Computed values

Compound; System; Theory; Remark; Smallest of the three pseudocubic lattice parameters [Å]; Median of the three pseudocubic lattice parameters [Å]; max(apc, bpc, cpc) [Å]
antipolar o-ZrO2 (Pbca) with Ti substituted at 12.5% of the cation sites; lattice-matched to the polar phase's (001) plane under -2% biaxial strain, own minimum-energy orientation, cation disorder from a single Zr28Ti4O64 SQS; r2SCAN+rVV10; not checked against measurements; 4.916; 5.155; 5.221
non-polar orthorhombic (Pbcn) HfO2 with Al on 12.5% of the cation sites and W on 6.25% of the cation sites; stress-free, one quasi-random Hf26Al4W2O64 cell; PBEsol; not checked against measurements; 4.838; 5.130; 5.656
Sc/F co-substituted tetragonal Hf0.5Zr0.5O2 of space group P42/nmc, with Sc on 3.12% of cation sites and F on 1.56% of anion sites; fully relaxed, single Zr16Hf15ScO63F SQS; PBEsol; not checked against measurements; 5.058; 5.058; 5.173
orthorhombic antipolar ZrO2 (space group No. 61, Pbca) containing scandium on 12.5% of its cation sites and charge-balancing oxygen vacancies on 3.12% of its O sites; lattice-matched to the polar phase's (001) plane under -2% biaxial strain, own minimum-energy orientation, cation disorder from a single Zr28Sc4O62 SQS; PBEsol; not checked against measurements; 4.952; 5.114; 5.235
orthorhombic antipolar Hf0.5Zr0.5O2 (space group No. 61, Pbca) containing strontium on 3.12% of its cation sites and charge-balancing oxygen vacancies on 1.56% of its O sites; lattice-matched to the polar phase's (111) plane under -2% biaxial strain, own minimum-energy orientation, cation disorder from a single Zr16Hf15SrO63 SQS; PBEsol; not checked against measurements; 4.986; 5.055; 5.207
non-polar orthorhombic (Pbcn) HfO2 with Se on 1.56% of the anion sites; σ = 0, Hf32O63Se supercell; r²SCAN; not checked against measurements; 4.931; 5.236; 5.753
non-polar orthorhombic (Pbcn) HfO2 with N on 3.12% of the anion sites and F on 3.12% of the anion sites; stress-free, Hf32O60N2F2 cell; PBEsol; not checked against measurements; 4.928; 5.200; 5.690
lanthanum-doped ZrO2 in the polar Pca2_1 phase, La on 6.25% of cation sites with compensating V_O on 1.56% of O sites; lattice-matched to the polar phase's (111) plane under -2% biaxial strain, own minimum-energy orientation, cation disorder from a single Zr30La2O63 SQS; PBEsol; not checked against measurements; 5.065; 5.099; 5.239
orthorhombic antipolar Hf0.5Zr0.5O2 (space group No. 61, Pbca) containing lutetium on 6.25% of its cation sites and charge-balancing oxygen vacancies on 1.56% of its O sites; lattice-matched to the polar phase's (001) plane under 0% biaxial strain, own minimum-energy orientation, cation disorder from a single Hf15Zr15Lu2O63 SQS; r2SCAN+rVV10; not checked against measurements; 5.051; 5.076; 5.255
monoclinic (P21/c) HfO2 with Al on 3.12% of the cation sites and P on 3.12% of the cation sites; stress-free, one quasi-random Hf30AlPO64 cell; r2SCAN+rVV10; not checked against measurements; 5.106; 5.111; 5.308
tetragonal (P42/nmc) Hf0.5Zr0.5O2 with La on 6.25% of the cation sites and Cl on 3.12% of the anion sites; stress-free, one quasi-random Hf15Zr15La2O62Cl2 cell; r2SCAN+rVV10; "not checked against measurements; the tetragonal cell is distorted, and is tetragonal only on average"; 5.148; 5.192; 5.238
ZrO2:(Y,Nb) in the polar Pca2₁ phase, on 6.25% and 6.25% of cation sites respectively; lattice-matched to the polar phase's (001) plane under +2% biaxial strain, own minimum-energy orientation, cation disorder from a single Zr28Y2Nb2O64 SQS; PBEsol; not checked against measurements; 4.997; 5.160; 5.367
nonpolar Pbcn phase of ZrO2 with 3.12% cation-site Sc and 1.56% anion-site Cl substitution; fully relaxed, single Zr31ScO63Cl SQS; PBEsol; not checked against measurements; 4.991; 5.216; 5.691
orthorhombic antipolar Hf0.5Zr0.5O2 (space group No. 61, Pbca) containing yttrium on 12.5% of its cation sites and charge-balancing oxygen vacancies on 3.12% of its O sites; lattice-matched to the polar phase's (001) plane under -2% biaxial strain, own minimum-energy orientation, cation disorder from a single Hf14Zr14Y4O62 SQS; PBEsol; not checked against measurements; 4.971; 5.141; 5.278
monoclinic (P21/c) Hf0.5Zr0.5O2 with N on 3.12% of the anion sites and compensating vacancies on 1.56% of the O sites; clamped to the polar phase's (111) plane at 0% biaxial strain, in its own lowest orientation, one quasi-random Hf16Zr16O61N2 cell; r²SCAN; "not checked against measurements; the monoclinic phase is strongly distorted"; 5.093; 5.191; 5.412
Mg-doped monoclinic HfO2 (P21/c) with Mg on 6.25% of cation sites and charge-compensating vacancies on 3.12% of O sites; lattice-matched to the polar phase's (001) plane under -2% biaxial strain, own minimum-energy orientation, cation disorder from a single Hf30Mg2O62 SQS; LDA; not checked against measurements; 4.882; 5.052; 5.303
gadolinium-doped ZrO2 in the polar Pca2_1 phase, Gd on 12.5% of cation sites with compensating V_O on 3.12% of O sites; lattice-matched to the polar phase's (111) plane under +2% biaxial strain, own minimum-energy orientation, cation disorder from a single Zr28Gd4O62 SQS; PBEsol; "not checked against measurements; the best-oriented polar phase is strongly distorted"; 5.145; 5.182; 5.313
tetragonal (P42/nmc) ZrO2:Al with Al at a cation-site fraction of 12.5% and compensating V_O at an O-site fraction of 3.12%; lattice-matched to the polar phase's (001) plane under 0% biaxial strain, own minimum-energy orientation, cation disorder from a single Zr28Al4O62 SQS; r2SCAN+rVV10; "not checked against measurements; the tetragonal cell is distorted, and is tetragonal only on average"; 5.015; 5.056; 5.277
monoclinic (P21/c) HfO2 with Y on 3.12% of the cation sites and F on 1.56% of the anion sites; stress-free, one quasi-random Hf31YO63F cell; HSE06; not checked against measurements; 5.140; 5.180; 5.312
antipolar o-HfO2 (Pbca) with Ce substituted at 12.5% of the cation sites; lattice-matched to the polar phase's (111) plane under +2% biaxial strain, own minimum-energy orientation, cation disorder from a single Hf28Ce4O64 SQS; r²SCAN; not checked against measurements; 5.123; 5.159; 5.316
Hf0.5Zr0.5O2:C in the monoclinic P21/c phase, C on 3.12% of the anion sublattice, compensating V_O on 3.12% of sites; fully relaxed, single Hf16Zr16C2O60 SQS; r²SCAN; not checked against measurements; 5.144; 5.214; 5.321
ZrO2 in the antipolar Pbca structure, dual-substituted on the cation sublattice with 6.25% Al and 6.25% Ta; lattice-matched to the polar phase's (001) plane under -2% biaxial strain, own minimum-energy orientation, cation disorder from a single Zr28Al2Ta2O64 SQS; r2SCAN+rVV10; not checked against measurements; 4.919; 5.167; 5.226
tetragonal (P42/nmc) Hf0.75Zr0.25O2 with Gd on 12.5% of the cation sites and compensating vacancies on 3.12% of the O sites; stress-free, one quasi-random Hf21Zr7Gd4O62 cell; r²SCAN; "not checked against measurements; the tetragonal cell has distorted in this method; nearer to cubic than to tetragonal"; 5.128; 5.142; 5.188
antipolar orthorhombic (Pbca) ZrO2 with Al on 6.25% of the cation sites and V on 6.25% of the cation sites; stress-free, one quasi-random Zr28Al2V2O64 cell; r²SCAN; not checked against measurements; 4.994; 5.069; 5.220